Calculated properties

compound; space group; functional; result
Ba3Ti2VO8; P-3m1; r2SCAN+U; "quadrupole coupling size (V) 1.40 MHz; highest NQR line (V) 0.300 MHz"
BiClF2; Cmcm; r2SCAN+rVV10; electron effective mass 0.57 m_e
C6H15BrN3NaO3; P31c, no. 159; r2SCAN+rVV10; "hole mass (in the ab plane) 14 m_e; hole mass (along c) 26 m_e"
La4GeSb2Te; P2/m; HSE06; calculated band gap 0.00 eV